First-principles data

At the HSE06 hybrid DFT level, cubic Sr<sub>2</sub>AgBi [No. 225] (remark: doubtful: it includes the strain energy of another functional's geometry) shows a total energy with respect to the P4/mmm structure (form 1) of -124.4 meV/atom.